Relaxed structures from a DFT study of B on Mg's site next to a vacancy of O in MgO (Fm-3m)

They can include metastable forms, forms that only their symmetry keeps from distorting, and reference structures, such as a clean host or a free molecule. Many lattices were held, and may come from another functional. Learned potentials proposed many of the starting structures, and made any amorphous part.

A supercell with the defect (1 B, 38 Mg and 38 O atoms, net moment 1 μB), relaxed in r2SCAN:
77
Lattice="-6.3057 4.2038 -6.3057 4.2038 6.3057 -6.3057 6.3057 -4.2038 -6.3057" pbc="T T T"
O 4.189 6.309 -16.788
Mg 2.13 4.18 -14.703
O 4.223 4.158 -14.68
Mg 6.309 4.207 -14.731
O 2.112 6.268 -14.715
Mg 2.078 2.03 -12.6
O -0.024 2.119 -12.62
Mg 6.376 2.137 -12.591
O 8.418 2.111 -12.618
Mg 10.483 2.107 -12.618
O 2.142 4.149 -12.61
Mg 0.006 4.19 -12.613
Mg 4.222 4.247 -12.603
O 6.299 4.192 -12.616
O -0.011 6.268 -12.617
Mg 2.094 6.252 -12.619
O 4.219 6.288 -12.618
Mg 0.061 8.471 -12.613
O 4.271 1.879 -12.489
O 4.267 0.121 -10.726
Mg 2.074 0.016 -10.575
Mg -2.113 4.201 -10.56
Mg 6.38 0.023 -10.469
O 8.43 -0.003 -10.5
O -2.101 2.093 -10.53
Mg -0.022 2.112 -10.503
O 2.103 2.105 -10.497
O 6.324 2.136 -10.472
Mg 8.419 2.121 -10.479
O 0.014 4.201 -10.534
Mg 2.088 4.196 -10.5
O 4.207 4.203 -10.513
Mg 6.331 4.23 -10.486
O -2.095 6.326 -10.537
Mg 0.003 6.301 -10.533
O 2.1 6.276 -10.501
Mg -2.085 8.405 -10.508
O 0.019 8.427 -10.51
Mg 4.207 2.184 -10.422
O -2.116 4.21 -8.601
O 4.197 -2.067 -8.45
Mg 6.301 -2.111 -8.415
Mg -0.01 0.006 -8.405
O 2.122 0.009 -8.439
Mg 4.204 0.012 -8.36
O 6.294 -0.003 -8.418
O -0.013 2.13 -8.379
Mg 2.075 2.117 -8.393
O 4.203 2.099 -8.401
Mg 6.335 2.121 -8.382
Mg -4.146 4.208 -8.352
Mg -0.091 4.214 -8.424
O 2.087 4.203 -8.392
Mg 4.219 4.233 -8.388
O 6.304 4.214 -8.399
Mg -2.095 6.223 -8.431
O -4.189 6.303 -8.394
O -0.005 6.297 -8.388
Mg 2.095 6.299 -8.428
O 4.183 6.315 -8.428
Mg -2.111 2.177 -8.334
Mg 4.207 -2.094 -6.31
Mg 2.087 0.015 -6.31
O 4.187 0 -6.317
O -2.118 1.907 -6.302
Mg -0.096 2.098 -6.298
O 2.08 2.116 -6.309
Mg 4.219 2.116 -6.305
O -4.356 4.213 -6.3
Mg 2.17 4.202 -6.302
O 4.205 4.198 -6.306
B -1.675 4.639 -5.866
Mg -2.102 2.086 -4.288
Mg 0.003 0.003 -4.199
O 2.077 0.008 -4.231
O -0.01 2.133 -4.215
Mg 2.107 2.092 -4.213

A supercell with the defect (1 B, 38 Mg and 38 O atoms, net moment 1 μB), relaxed in HSE06:
77
Lattice="-6.3057 4.2038 -6.3057 4.2038 6.3057 -6.3057 6.3057 -4.2038 -6.3057" pbc="T T T"
O 4.189 6.309 -16.786
Mg 2.131 4.179 -14.703
O 4.224 4.156 -14.677
Mg 6.309 4.206 -14.731
O 2.112 6.267 -14.715
Mg 2.073 2.031 -12.6
O -0.024 2.12 -12.62
Mg 6.381 2.132 -12.592
O 8.421 2.114 -12.619
Mg 10.482 2.107 -12.619
O 2.144 4.148 -12.61
Mg 0.006 4.19 -12.613
O 6.298 4.189 -12.617
Mg 4.223 4.253 -12.603
O -0.011 6.266 -12.617
Mg 2.094 6.252 -12.62
O 4.22 6.291 -12.619
Mg 0.061 8.471 -12.613
O 4.271 1.86 -12.486
O 4.267 0.124 -10.744
Mg 2.069 0.017 -10.574
Mg -2.112 4.2 -10.56
Mg 6.385 0.022 -10.474
O 8.434 -0.003 -10.497
O -2.101 2.092 -10.53
Mg -0.023 2.113 -10.502
O 2.102 2.105 -10.497
O 6.323 2.134 -10.474
Mg 8.42 2.121 -10.478
O 0.014 4.201 -10.533
Mg 2.088 4.196 -10.499
O 4.208 4.203 -10.515
Mg 6.332 4.23 -10.486
O -2.094 6.326 -10.537
Mg 0.003 6.3 -10.533
O 2.101 6.276 -10.5
Mg -2.085 8.405 -10.508
O 0.019 8.428 -10.51
Mg 4.207 2.186 -10.419
O -2.117 4.211 -8.602
O 4.197 -2.065 -8.452
Mg 6.301 -2.111 -8.415
Mg -0.011 0.008 -8.404
O 2.123 0.009 -8.44
Mg 4.204 0.011 -8.353
O 6.292 -0.004 -8.42
O -0.014 2.131 -8.379
Mg 2.075 2.117 -8.392
O 4.204 2.097 -8.401
Mg 6.335 2.12 -8.383
Mg -4.146 4.209 -8.353
Mg -0.092 4.214 -8.416
O 2.091 4.203 -8.394
Mg 4.219 4.234 -8.387
O 6.304 4.214 -8.399
Mg -2.095 6.223 -8.434
O -4.188 6.303 -8.393
O -0.005 6.297 -8.388
Mg 2.096 6.298 -8.428
O 4.183 6.316 -8.429
Mg -2.111 2.179 -8.332
Mg 4.207 -2.095 -6.309
Mg 2.087 0.017 -6.309
O 4.187 -0.001 -6.315
O -2.119 1.906 -6.302
Mg -0.097 2.108 -6.297
O 2.083 2.114 -6.309
Mg 4.219 2.117 -6.305
O -4.356 4.213 -6.3
Mg 2.166 4.201 -6.303
O 4.204 4.198 -6.307
B -1.695 4.643 -5.861
Mg -2.102 2.083 -4.289
Mg 0.003 0.005 -4.2
O 2.076 0.008 -4.232
O -0.01 2.134 -4.215
Mg 2.108 2.091 -4.214

A supercell with the defect (1 B, 38 Mg and 38 O atoms, net moment 1 μB), relaxed in PBEsol:
77
Lattice="-6.3057 4.2038 -6.3057 4.2038 6.3057 -6.3057 6.3057 -4.2038 -6.3057" pbc="T T T"
O 4.19 6.309 -16.787
Mg 2.129 4.181 -14.704
O 4.223 4.157 -14.677
Mg 6.309 4.206 -14.729
O 2.111 6.271 -14.715
Mg 2.076 2.033 -12.6
O -0.023 2.119 -12.619
Mg 6.378 2.127 -12.593
O 8.421 2.113 -12.618
Mg 10.485 2.107 -12.618
O 2.143 4.149 -12.61
Mg 0.006 4.191 -12.612
Mg 4.221 4.249 -12.603
O 6.298 4.189 -12.616
O -0.01 6.27 -12.616
Mg 2.096 6.254 -12.619
O 4.219 6.292 -12.618
Mg 0.06 8.469 -12.613
O 4.263 1.859 -12.496
O 4.259 0.114 -10.744
Mg 2.073 0.015 -10.572
Mg -2.11 4.201 -10.557
Mg 6.382 0.021 -10.479
O 8.433 -0.002 -10.499
O -2.102 2.093 -10.528
Mg -0.021 2.113 -10.501
O 2.104 2.105 -10.497
O 6.318 2.131 -10.479
Mg 8.42 2.12 -10.481
O 0.014 4.202 -10.53
Mg 2.088 4.197 -10.499
O 4.208 4.204 -10.516
Mg 6.33 4.23 -10.488
O -2.094 6.325 -10.534
Mg 0.003 6.301 -10.53
O 2.101 6.278 -10.501
Mg -2.084 8.405 -10.507
O 0.019 8.426 -10.508
Mg 4.205 2.184 -10.422
O -2.116 4.21 -8.591
O 4.198 -2.066 -8.452
Mg 6.303 -2.11 -8.414
Mg -0.01 0.008 -8.403
O 2.123 0.008 -8.44
Mg 4.205 0.011 -8.359
O 6.293 -0.002 -8.421
O -0.012 2.129 -8.38
Mg 2.077 2.116 -8.392
O 4.204 2.097 -8.401
Mg 6.333 2.12 -8.384
Mg -4.147 4.208 -8.354
Mg -0.089 4.214 -8.409
O 2.091 4.204 -8.395
Mg 4.219 4.233 -8.388
O 6.303 4.212 -8.402
Mg -2.096 6.225 -8.429
O -4.189 6.305 -8.394
O -0.005 6.298 -8.386
Mg 2.097 6.3 -8.427
Mg -2.111 2.175 -8.335
Mg 4.207 -2.095 -6.309
Mg 2.087 0.016 -6.309
O 4.188 0 -6.315
O -2.118 1.917 -6.302
Mg -0.094 2.114 -6.298
O 2.083 2.113 -6.308
Mg 4.219 2.116 -6.304
O -4.344 4.213 -6.3
Mg 2.165 4.201 -6.303
O 4.207 4.199 -6.306
B -1.7 4.631 -5.873
Mg -2.102 2.086 -4.286
Mg 0.003 0.006 -4.201
O 2.078 0.008 -4.229
O -0.009 2.135 -4.214
Mg 2.108 2.092 -4.212
O -0.017 0.011 -2.122

A supercell with the defect (1 B, 38 Mg and 38 O atoms, net moment 1 μB), relaxed in RPBE:
77
Lattice="-6.3057 4.2038 -6.3057 4.2038 6.3057 -6.3057 6.3057 -4.2038 -6.3057" pbc="T T T"
O 4.192 6.309 -16.788
Mg 2.126 4.183 -14.704
O 4.222 4.157 -14.678
Mg 6.309 4.206 -14.728
O 2.111 6.273 -14.715
Mg 2.08 2.031 -12.602
O -0.022 2.118 -12.619
Mg 6.377 2.12 -12.593
O 8.42 2.111 -12.617
Mg 10.488 2.106 -12.617
O 2.142 4.148 -12.61
Mg 0.007 4.192 -12.612
Mg 4.221 4.244 -12.603
O 6.298 4.189 -12.616
O -0.01 6.272 -12.615
Mg 2.097 6.257 -12.618
O 4.218 6.294 -12.618
Mg 0.059 8.466 -12.613
O 4.266 1.861 -12.507
O 4.263 0.104 -10.743
Mg 2.078 0.013 -10.573
Mg -2.109 4.201 -10.552
Mg 6.381 0.022 -10.487
O 8.431 0 -10.501
O -2.102 2.093 -10.526
Mg -0.019 2.114 -10.5
O 2.106 2.103 -10.499
O 6.318 2.129 -10.482
Mg 8.42 2.12 -10.482
O 0.013 4.202 -10.527
Mg 2.086 4.198 -10.498
O 4.206 4.202 -10.517
Mg 6.329 4.229 -10.489
O -2.095 6.325 -10.532
Mg 0.003 6.3 -10.526
O 2.102 6.28 -10.5
Mg -2.084 8.406 -10.506
O 0.018 8.425 -10.506
Mg 4.206 2.178 -10.429
O -2.118 4.208 -8.581
O 4.199 -2.067 -8.452
Mg 6.304 -2.109 -8.414
Mg -0.009 0.009 -8.401
O 2.124 0.008 -8.441
Mg 4.206 0.011 -8.365
O 6.293 -0.001 -8.422
O -0.011 2.132 -8.378
Mg 2.077 2.116 -8.393
O 4.202 2.096 -8.403
Mg 6.332 2.119 -8.385
Mg -4.149 4.206 -8.354
Mg -0.091 4.214 -8.392
O 2.086 4.204 -8.391
Mg 4.217 4.231 -8.39
O 6.301 4.209 -8.404
Mg -2.097 6.226 -8.423
O -4.191 6.306 -8.394
O -0.004 6.297 -8.383
Mg 2.097 6.302 -8.426
Mg -2.112 2.173 -8.337
Mg 4.206 -2.094 -6.309
Mg 2.086 0.017 -6.31
O 4.187 0.001 -6.316
O -2.119 1.926 -6.303
Mg -0.095 2.13 -6.297
O 2.078 2.117 -6.308
Mg 4.217 2.116 -6.304
O -4.337 4.209 -6.302
Mg 2.157 4.203 -6.302
O 4.207 4.198 -6.306
B -1.679 4.619 -5.885
Mg -2.102 2.091 -4.285
Mg 0.002 0.008 -4.204
O 2.078 0.009 -4.227
O -0.008 2.138 -4.216
Mg 2.108 2.093 -4.211
O -0.017 0.011 -2.123
